First-principles data

| formula | symmetry | functional | remark | hole effective mass (harmonic mean over directions) [m_e] |
|---|---|---|---|---|
| Ag2HfBr6 | P-31m | DFT (LDA) | doubtful | 0.922 |
| tetragonal Cd5S3Te2 | I-4m2, No. 119 | DFT (r2SCAN) | - | 0.298 |
| cubic GaLiPtTi | F-43m, No. 216 | DFT (PBEsol) | doubtful | 1.063 |
| trigonal BaBr6CsSb | P312, No. 149 | DFT (PBEsol) | doubtful | 3.031 |